First-principles data

1. oxygen vacancy with incorporated nitrogen near the interface between amorphous SiO₂ and the amorphous InGaZnO₄ beneath it, 3.3 angstroms inside the InGaZnO₄ (amorphous) from interface 1: TASK (remark: one site in one model; shallow levels aren't counted; the passivant doesn't stay bonded at the defect; includes a wider rearrangement of the stack; a more oxidized form may be more stable) stable defect charge at EF − EV = 0, with EV that of a-InGaZnO₄ 5 e